Calculated properties

Y(HCO2)3 (R3m); r²SCAN; strongest Raman line 3066 cm-1; strongest Raman line percent of area 29; strongest Raman line efficiency 100 ×10⁻⁹ per cm per sr; total Raman efficiency 360 ×10⁻⁹ per cm per sr; mean electronic permittivity 2.96
AsOF (Cc); r2SCAN+rVV10 and r2SCAN; strongest Raman line 480 cm-1; strongest Raman line percent of area 38; strongest Raman line efficiency 210 ×10⁻⁹ per cm per sr; total Raman efficiency 560 ×10⁻⁹ per cm per sr; mean electronic permittivity 2.97
Bi2MgO6Ti (P1); r²SCAN; strongest Raman line 56 cm-1; strongest Raman line percent of area 21; strongest Raman line efficiency 800 ×10⁻⁹ per cm per sr; total Raman efficiency 3800 ×10⁻⁹ per cm per sr; mean electronic permittivity 4.96
ZnGeTeO6 (P312); r²SCAN; strongest Raman line 710 cm-1; strongest Raman line percent of area 83; strongest Raman line efficiency 530 ×10⁻⁹ per cm per sr; total Raman efficiency 630 ×10⁻⁹ per cm per sr; mean electronic permittivity 3.90
As2Ca2OSr2 (I4/mmm); r2SCAN+rVV10 and r2SCAN; strongest Raman line 124 cm-1; strongest Raman line percent of area 82; strongest Raman line efficiency 320 ×10⁻⁹ per cm per sr; total Raman efficiency 390 ×10⁻⁹ per cm per sr; mean electronic permittivity 6.77
Sc2Se2Te (Immm); r2SCAN+rVV10 and r2SCAN; strongest Raman line 120 cm-1; strongest Raman line percent of area 69; strongest Raman line efficiency 11000 ×10⁻⁹ per cm per sr; total Raman efficiency 16000 ×10⁻⁹ per cm per sr; mean electronic permittivity 9.80
Al2Se3 (Cc); r²SCAN; strongest Raman line 153 cm-1; strongest Raman line percent of area 46; strongest Raman line efficiency 920 ×10⁻⁹ per cm per sr; total Raman efficiency 2000 ×10⁻⁹ per cm per sr; mean electronic permittivity 5.34
S4SnSr3 (Pmm2); r2SCAN+rVV10 and r2SCAN; strongest Raman line 89 cm-1; strongest Raman line percent of area 45; strongest Raman line efficiency 19000 ×10⁻⁹ per cm per sr; total Raman efficiency 42000 ×10⁻⁹ per cm per sr; mean electronic permittivity 6.67
I2MgO6 (P21); r²SCAN; strongest Raman line 800 cm-1; strongest Raman line percent of area 13; strongest Raman line efficiency 270 ×10⁻⁹ per cm per sr; total Raman efficiency 2100 ×10⁻⁹ per cm per sr; mean electronic permittivity 3.45
ScSnTaO6 (P42nm); r²SCAN; strongest Raman line 440 cm-1; strongest Raman line percent of area 29; strongest Raman line efficiency 140 ×10⁻⁹ per cm per sr; total Raman efficiency 490 ×10⁻⁹ per cm per sr; mean electronic permittivity 4.53
Ba2KO15P5 (Pc); r²SCAN; strongest Raman line 1156 cm-1; strongest Raman line percent of area 23; strongest Raman line efficiency 41 ×10⁻⁹ per cm per sr; total Raman efficiency 180 ×10⁻⁹ per cm per sr; mean electronic permittivity 2.50
GaTiSbO6 (P42nm); r²SCAN; strongest Raman line 637 cm-1; strongest Raman line percent of area 26; strongest Raman line efficiency 210 ×10⁻⁹ per cm per sr; total Raman efficiency 790 ×10⁻⁹ per cm per sr; mean electronic permittivity 4.92
LaNb3O12Sr3 (R3); r²SCAN; strongest Raman line 779 cm-1; strongest Raman line percent of area 27; strongest Raman line efficiency 340 ×10⁻⁹ per cm per sr; total Raman efficiency 1200 ×10⁻⁹ per cm per sr; mean electronic permittivity 4.52
tungstenite (S2W) (P63/mmc); r2SCAN+rVV10 and r2SCAN; strongest Raman line 357 cm-1; strongest Raman line percent of area 59; strongest Raman line efficiency 1700 ×10⁻⁹ per cm per sr; total Raman efficiency 3000 ×10⁻⁹ per cm per sr; mean electronic permittivity 10.51 [experimental value: S2W (3R, R3m): electronic permittivity = 19 (in the basal plane, 298 K, derived from reflectance at 0.83 um)]
hexagonal La2O3; r²SCAN; strongest Raman line 391 cm-1; strongest Raman line percent of area 55; strongest Raman line efficiency 280 ×10⁻⁹ per cm per sr; total Raman efficiency 510 ×10⁻⁹ per cm per sr; mean electronic permittivity 4.45 [experimental value: electronic permittivity = 4 (refractive index squared)]
Ba2SrO3 (Immm); r²SCAN; strongest Raman line 316 cm-1; strongest Raman line percent of area 71; strongest Raman line efficiency 27 ×10⁻⁹ per cm per sr; total Raman efficiency 39 ×10⁻⁹ per cm per sr; mean electronic permittivity 3.79
Ag2CdSSiTe3 (Cm); r2SCAN+rVV10 and r2SCAN; strongest Raman line 214 cm-1; strongest Raman line percent of area 38; strongest Raman line efficiency 5500 ×10⁻⁹ per cm per sr; total Raman efficiency 15000 ×10⁻⁹ per cm per sr; mean electronic permittivity 8.40
α-quartz-type GaAsO4 (P3121); r²SCAN; strongest Raman line 422 cm-1; strongest Raman line percent of area 52; strongest Raman line efficiency 220 ×10⁻⁹ per cm per sr; total Raman efficiency 410 ×10⁻⁹ per cm per sr; mean electronic permittivity 2.91
Na2C2O4N8·3H2O (C2); r²SCAN; strongest Raman line 1394 cm-1; strongest Raman line percent of area 23; strongest Raman line efficiency 780 ×10⁻⁹ per cm per sr; total Raman efficiency 3400 ×10⁻⁹ per cm per sr; mean electronic permittivity 2.86
O8SnTiZr2 (P2); r²SCAN; strongest Raman line 401 cm-1; strongest Raman line percent of area 17; strongest Raman line efficiency 210 ×10⁻⁹ per cm per sr; total Raman efficiency 1200 ×10⁻⁹ per cm per sr; mean electronic permittivity 4.93
CdSb2 (Pna21); r2SCAN+rVV10 and r2SCAN; strongest Raman line 163 cm-1; strongest Raman line percent of area 29; strongest Raman line efficiency 5300 ×10⁻⁹ per cm per sr; total Raman efficiency 18000 ×10⁻⁹ per cm per sr; mean electronic permittivity 12.05
Ag3F7Zr (Cm); r²SCAN; strongest Raman line 546 cm-1; strongest Raman line percent of area 19; strongest Raman line efficiency 43 ×10⁻⁹ per cm per sr; total Raman efficiency 230 ×10⁻⁹ per cm per sr; mean electronic permittivity 2.95
BaS4Y2 (Pnma); r2SCAN+rVV10 and r2SCAN; strongest Raman line 287 cm-1; strongest Raman line percent of area 17; strongest Raman line efficiency 110 ×10⁻⁹ per cm per sr; total Raman efficiency 660 ×10⁻⁹ per cm per sr; mean electronic permittivity 5.48
Ba2YGaS5 (Cmc21); r2SCAN+rVV10 and r2SCAN; strongest Raman line 379 cm-1; strongest Raman line percent of area 15; strongest Raman line efficiency 180 ×10⁻⁹ per cm per sr; total Raman efficiency 1200 ×10⁻⁹ per cm per sr; mean electronic permittivity 5.12
CdK2O2 (Pbcn); r²SCAN; strongest Raman line 440 cm-1; strongest Raman line percent of area 18; strongest Raman line efficiency 48 ×10⁻⁹ per cm per sr; total Raman efficiency 270 ×10⁻⁹ per cm per sr; mean electronic permittivity 3.34
zincblende CdS; r²SCAN; strongest Raman line 228 cm-1; strongest Raman line percent of area 100; strongest Raman line efficiency 180 ×10⁻⁹ per cm per sr; total Raman efficiency 180 ×10⁻⁹ per cm per sr; mean electronic permittivity 5.50 [experimental value: electronic permittivity = 5.27 (zincblende)]
Heusler AlCo2Zr; r²SCAN; strongest Raman line 209 cm-1
ordered Mg0.5Cd0.5Te (Cm); r2SCAN+rVV10 and r2SCAN; strongest Raman line 58 cm-1; strongest Raman line percent of area 39; strongest Raman line efficiency 180 ×10⁻⁹ per cm per sr; total Raman efficiency 460 ×10⁻⁹ per cm per sr; mean electronic permittivity 6.04
ZnAl2O4 spinel (Fd-3m); r²SCAN; strongest Raman line 660 cm-1; strongest Raman line percent of area 67; strongest Raman line efficiency 12 ×10⁻⁹ per cm per sr; total Raman efficiency 18 ×10⁻⁹ per cm per sr; mean electronic permittivity 3.22
Bi(HSeO3)(SeO3) (Cc); r2SCAN+rVV10 and r2SCAN; strongest Raman line 841 cm-1; strongest Raman line percent of area 9; strongest Raman line efficiency 100 ×10⁻⁹ per cm per sr; total Raman efficiency 1200 ×10⁻⁹ per cm per sr; mean electronic permittivity 3.78
LuScO3 (P63cm); r²SCAN; strongest Raman line 533 cm-1; strongest Raman line percent of area 30; strongest Raman line efficiency 110 ×10⁻⁹ per cm per sr; total Raman efficiency 360 ×10⁻⁹ per cm per sr; mean electronic permittivity 4.05
O9Pb3Ti2Zr (Cm); r²SCAN; strongest Raman line 160 cm-1; strongest Raman line percent of area 13; strongest Raman line efficiency 450 ×10⁻⁹ per cm per sr; total Raman efficiency 3500 ×10⁻⁹ per cm per sr; mean electronic permittivity 5.96